Simulation summary

crystal	symmetry	method	result
FeAl3Si2	Pbcn	DFT-r2SCAN	square root of the per-axis mean-square displacement (MSD) of Fe at 0 K 0.036 Å; square root of the per-axis mean-square displacement (MSD) of Al at 0 K 0.052 Å; square root of the per-axis mean-square displacement (MSD) of Si at 0 K 0.050 Å
orthorhombic LaGaOSe2	Pca21	DFT-r2SCAN	square root of the per-axis mean-square displacement (MSD) of La at 0 K 0.034 Å; square root of the per-axis mean-square displacement (MSD) of Ga at 0 K 0.044 Å; square root of the per-axis mean-square displacement (MSD) of O at 0 K 0.059 Å; square root of the per-axis mean-square displacement (MSD) of Se at 0 K 0.044 Å
K2S3	Cmc21	r²SCAN+rVV10	square root of the per-axis mean-square displacement (MSD) of K at 0 K 0.065 Å; square root of the per-axis mean-square displacement (MSD) of S at 0 K 0.062 Å
monoclinic RbCr(C2O4)2·2H2O	C2/m	r²SCAN+U	square root of the per-axis mean-square displacement (MSD) of Rb at 0 K 0.056 Å; square root of the per-axis mean-square displacement (MSD) of Cr at 0 K 0.045 Å; square root of the per-axis mean-square displacement (MSD) of H at 0 K 0.131 Å; square root of the per-axis mean-square displacement (MSD) of C at 0 K 0.062 Å; square root of the per-axis mean-square displacement (MSD) of O at 0 K 0.072 Å
beta-Ag2Te	P21/c	DFT-r2SCAN	square root of the per-axis mean-square displacement (MSD) of Ag at 0 K 0.052 Å; square root of the per-axis mean-square displacement (MSD) of Te at 0 K 0.042 Å
rock-salt MgSe	-	DFT-r2SCAN	square root of the per-axis mean-square displacement (MSD) of Mg at 0 K 0.062 Å; square root of the per-axis mean-square displacement (MSD) of Se at 0 K 0.042 Å
monoclinic MgZrSe3	P21/m	r²SCAN+rVV10	square root of the per-axis mean-square displacement (MSD) of Mg at 0 K 0.062 Å; square root of the per-axis mean-square displacement (MSD) of Zr at 0 K 0.041 Å; square root of the per-axis mean-square displacement (MSD) of Se at 0 K 0.043 Å
BaNd2CuO5	P4/mbm	DFT-r2SCAN	square root of the per-axis mean-square displacement (MSD) of Ba at 0 K 0.038 Å; square root of the per-axis mean-square displacement (MSD) of Nd at 0 K 0.031 Å; square root of the per-axis mean-square displacement (MSD) of Cu at 0 K 0.037 Å; square root of the per-axis mean-square displacement (MSD) of O at 0 K 0.060 Å
beta-NaFeO2-type ZnGeN2	-	DFT-r2SCAN	square root of the per-axis mean-square displacement (MSD) of Zn at 0 K 0.040 Å; square root of the per-axis mean-square displacement (MSD) of Ge at 0 K 0.033 Å; square root of the per-axis mean-square displacement (MSD) of N at 0 K 0.049 Å
Ba2Cu2ZrS5	C2/m	DFT-r2SCAN	square root of the per-axis mean-square displacement (MSD) of Ba at 0 K 0.041 Å; square root of the per-axis mean-square displacement (MSD) of Cu at 0 K 0.051 Å; square root of the per-axis mean-square displacement (MSD) of Zr at 0 K 0.041 Å; square root of the per-axis mean-square displacement (MSD) of S at 0 K 0.051 Å
melilite-type Ba2MnSi2O7	-	r²SCAN+U	square root of the per-axis mean-square displacement (MSD) of Ba at 0 K 0.037 Å; square root of the per-axis mean-square displacement (MSD) of Mn at 0 K 0.045 Å; square root of the per-axis mean-square displacement (MSD) of Si at 0 K 0.043 Å; square root of the per-axis mean-square displacement (MSD) of O at 0 K 0.061 Å
Nd2Sn2O7	Fd-3m	DFT-r2SCAN	square root of the per-axis mean-square displacement (MSD) of Nd at 0 K 0.033 Å; square root of the per-axis mean-square displacement (MSD) of Sn at 0 K 0.029 Å; square root of the per-axis mean-square displacement (MSD) of O at 0 K 0.054 Å
tetragonal GdPd2Si2	I4/mmm	DFT-r2SCAN	square root of the per-axis mean-square displacement (MSD) of Gd at 0 K 0.034 Å; square root of the per-axis mean-square displacement (MSD) of Pd at 0 K 0.038 Å; square root of the per-axis mean-square displacement (MSD) of Si at 0 K 0.048 Å
Nd2MgTiO6	P21/c	DFT-r2SCAN	square root of the per-axis mean-square displacement (MSD) of Nd at 0 K 0.033 Å; square root of the per-axis mean-square displacement (MSD) of Mg at 0 K 0.047 Å; square root of the per-axis mean-square displacement (MSD) of Ti at 0 K 0.037 Å; square root of the per-axis mean-square displacement (MSD) of O at 0 K 0.055 Å
delafossite YCuO2	R-3m	DFT-r2SCAN	square root of the per-axis mean-square displacement (MSD) of Y at 0 K 0.038 Å; square root of the per-axis mean-square displacement (MSD) of Cu at 0 K 0.051 Å; square root of the per-axis mean-square displacement (MSD) of O at 0 K 0.055 Å
α-NaAlH4	-	DFT-r2SCAN	square root of the per-axis mean-square displacement (MSD) of Na at 0 K 0.077 Å; square root of the per-axis mean-square displacement (MSD) of Al at 0 K 0.064 Å; square root of the per-axis mean-square displacement (MSD) of H at 0 K 0.151 Å